Computed values

an O vacancy with added 2 H near the interface of amorphous Al2O3 on amorphous InGaZnO4 (0.7 Å into the amorphous InGaZnO4 from interface 2) was studied in HSE06 (remark: one site in one model), where its spin-only total magnetic moment of the supercell, charge state 0 equals 0.00 μB.
the oxygen vacancy with 2 adjacent Hf replaced by 2 Al near the interface between amorphous HfO2 and amorphous In3GaZn2O8 (0.1 Å from interface 1 on the amorphous HfO2 side) was studied in HSE06 (remark: one site in one model), where its spin-only total magnetic moment of the supercell, charge state 0 equals 0.00 μB.